* cubic Si (Fd-3m, no. 227), (111) cleavage with S replacing Si atoms at the fracture plane, S coverage 1.95 atoms nm⁻² or 1 per 4 primitive 1×1 cells, no net cell charge, cleavage through a 2.36 Å interlayer gap: r2SCAN+rVV10 on r2SCAN geometries (remark: not checked against measurements; may depend on the slab's thickness; less certain, as the guest may lift the face's reconstruction) change in relaxed ideal work of fracture per S atom (energy at the new surface minus that in the bulk, negative if embrittling) -2.03 eV, relative change in relaxed work of separation with respect to the pure crystal -19.2 %, energy per unit cross-sectional area to cleave into two relaxed surfaces 2.67 J/m²
* hexagonal Co (P6_3/mmc, no. 194), (0001) cleavage with S replacing Co atoms at the fracture plane, S coverage 4.78 atoms nm⁻² or 1 per 4 primitive 1×1 cells, no net cell charge, cleavage through a 1.98 Å interlayer gap: PBEsol (remark: this method missed its lab check) change in relaxed ideal work of fracture per S atom (energy at the new surface minus that in the bulk, negative if embrittling) -1.57 eV, relative change in relaxed work of separation with respect to the pure crystal -23.7 %